r2SCAN run on AlU (Pmma, no. 51) finished: calculated band gap = 0.0 eV
r2SCAN+rVV10 shifted to the HSE06 gap run on F8Ge2Si (C2/m, no. 12) finished: direct absorption onset at α = 1 μm⁻¹ = 6.22 eV, calculated absorption onset relative to the band gap = 0.10 eV, direct absorption onset at α = 10 μm⁻¹ = 6.61 eV, coefficient of direct absorption for 589 nm light = 0.00 per μm, ideal solar cell efficiency η (thickness L = 0.5 μm, direct absorption) = 0.0 %
r2SCAN run on CuEu2KS6 (Fddd, no. 70) finished: Cu magnetic moment = -0.20 μ_B
r2SCAN run on Mg2SSn (R-3m, no. 166) finished: volume per atom = 21 Å³/atom
HSE06 run on lithium formate monohydrate (CH3LiO3) finished: calculated band gap = 7.2 eV
r2SCAN run on Ga2Zr (Imma, no. 74) finished: elastic tensor component C11 = 227 GPa, elastic tensor component C12 = 77.2 GPa, elastic tensor component C13 = 70.1 GPa, elastic tensor component C22 = 232 GPa, elastic tensor component C23 = 64.8 GPa, elastic tensor component C33 = 194 GPa
HSE06 run on NbFeOsAl (F-43m) finished: calculated band gap = 0.9 eV
HSE06 run on paraelastic NdO14P5 (remark: 4f levels left out) finished: calculated band gap = 7.5 eV
r2SCAN+U run on Co5Cr3O16 (Cm, no. 8) finished: μ0M = 0.15 T, electron spin polarisation at εF = 100 %
r2SCAN+rVV10 run on AuBaLaSSe2 (Cmcm, no. 63) finished: E(VB) − E(VB−1) = 0.10 eV
r2SCAN run on FeRu2V (Fm-3m, no. 225) finished: elastic tensor component C11 = 414 GPa, elastic tensor component C12 = 176 GPa, elastic tensor component C44 = 130 GPa
r2SCAN run on Ba2Mg3Pd2 (C2/m, no. 12) finished: volume per atom = 27 Å³/atom
r2SCAN run on P2Y (P2_1/c, no. 14) finished: volume per atom = 20 Å³/atom
r2SCAN run on Ca2Ni3PtSi4 (P-4m2, no. 115) finished: bulk modulus B = 125 GPa
r2SCAN run on MgRuTaO6 (P42nm) finished: G = 94.2 GPa, Young's modulus (Y) = 244 GPa, Poisson ratio (ν) = 0.29, theoretical density = 6.72 g/cc, bulk modulus B = 194 GPa, universal anisotropy index A^U = 1.8
r2SCAN run on GaMn4Mo (F-43m, no. 216) finished: volume per atom = 13 Å³/atom